Calculated properties

formula & space group & case & method & remark & equilibrium E$_a$ for Ta-vacancy-assisted diffusion from the ground-state site, Ta-rich [eV] & equilibrium activation energy for diffusion by the Ta vacancy mechanism, relative to its most stable site (Si-rich limit) [eV] \\
\hline
hexagonal tantalum disilicide & P6$_2$22, #180 & Pd impurity, element-rich limits at μ$_i$ = μ$_i$(pure element) or where a vacancy formation energy reaches zero, other compounds neglected & optB86b-vdW on r²SCAN geometries & the same calculation in r2SCAN missed its lab check; this route is in doubt & 10.05 & 6.76 \\